gas-phase reaction WOCl4 → WCl4 + O by a collision-limit estimate on CCSD(T)//PBE0-D3(BJ) (remark: not checked against measurements) => upper bound on log10(k∞/s⁻¹) at 200 °C -47.5, upper bound on log10(k∞/s⁻¹) at 300 °C -36.2, upper bound on log10(k∞/s⁻¹) at 400 °C -28.3